Calculated properties

Q: What does r2SCAN give for ScIr4Ge2 (P42/mnm, no. 136)?
A: The scandium electric field gradient (V_zz) is -2.47 ×10²¹ V/m², the electric field gradient asymmetry η at the scandium nucleus is 0.78, the magnitude of C_Q(Sc) is 13.1 MHz, the highest pure quadrupole resonance frequency of scandium is 2.63 MHz, the germanium electric field gradient (V_zz) is 7.32 ×10²¹ V/m² and the electric field gradient asymmetry η at the germanium nucleus is 0.46.

Q: What does r2SCAN give for NaCuZrTe2S (C2/m, no. 12)?
A: The DOS(E_F) is 0.11 per eV per atom.

Task: estimate the r²SCAN+rVV10 result for CsLaMnTe3 (Cmcm).
Answer: magnitude of m_s(Mn) with SOC 4.31 μ_B

Q: What does r²SCAN+U give for MgNiF4 (Cmmm, no. 65)?
A: The mean local plus induced spin moment per Ni atom is 2 μ_B.

Task: estimate the r²SCAN shifted to the HSE06 gap result for CeRhSe3 (Pnma, no. 62).
Answer: index of refraction for a-polarized light (589 nm) 3.98, real part of the refractive index for E ∥ b at 589 nm 3.95 and RI at 589 nm (along c) 3.48

Task: estimate the r²SCAN+rVV10 result for C5H12ClGaO (P21/c, no. 14).
Answer: gallium electric field gradient (V_zz) -16.3 ×10²¹ V/m², electric field gradient asymmetry η at the gallium nucleus 0.47, magnitude of C_Q(Ga) 67.3 MHz, highest pure quadrupole resonance frequency of gallium 34.9 MHz, oxygen electric field gradient (V_zz) -13.9 ×10²¹ V/m² and electric field gradient asymmetry η at the oxygen nucleus 0.98

Task: estimate the r²SCAN+U result for Mg7FeSi4O16 (P-1, no. 2).
Answer: C45 -0.5 GPa, C46 -0.1 GPa and C56 -2.5 GPa

Q: What does r2SCAN give for Ru3Rh2Pt (C2/m, no. 12)?
A: The spectral width of the indefinite-permittivity range is 0.00 eV and the mean imaginary part of the interband dielectric function from 800 to 2500 nm is 92.

Q: What does r2SCAN give for Zr10CrSb5 (I422)?
A: The logarithmic volume derivative of the magnetic moment is 1.42 and the inverse volume compressibility is 114 GPa.

Task: estimate the r2SCAN result for La11Cu4Si6 (C2/m, no. 12).
Answer: mean atomic volume 26.5 Å3/atom

Q: What does r2SCAN give for SrNiRhSb2 (P4/nmm, no. 129)?
A: The minimum Ni–Sb interatomic distance is 2.59 Å, the minimum Rh–Sb interatomic distance is 2.62 Å and the minimum Sr–Ni interatomic distance is 3.38 Å.

Q: What does r²SCAN shifted to the HSE06 gap give for CsTb(CO3)2 (C2/c)?
A: The n(0) is 1.67, the electronic dielectric constant is 2.79, the real refractive index (589 nm) is 1.69, the zero-frequency electronic birefringence Δn(0) is 0.093, the birefringence Δn at 589 nm is 0.097 and the Abbe coefficient is 60.

Q: What does r²SCAN+U give for LuMnO3 (Pnma)?
A: The average Bader charge of Lu is 2.21 e, the average Bader charge of Mn is 1.80 e and the average Bader charge of O is -1.34 e.

Task: estimate the GW (G0W0 from r²SCAN) result for CaAl2SiO6 (Cc, no. 9).
Answer: theoretical direct band gap 8.17 eV, QP weight at the VBM 0.80 and quasi-particle pole strength at the conduction band bottom 0.86

Q: What does r²SCAN + spin-orbit coupling give for InTaO4 (Pnc2, no. 30)?
A: The valence-band spin splitting is 1 meV, the conduction-electron spin splitting is 63 meV and the k-linear conduction-band spin-splitting coefficient is 0.30 eV Å.

Q: What does r²SCAN+rVV10 give for K2U2VSe6 (C2/m, no. 12)?
A: The ΔE_hull is 36 meV per atom, the atomization energy per atom is 4.65 eV/atom, the calculated density is 5.53 g/cc and the heat of formation with spin-orbit effects included is -1.473 eV/atom.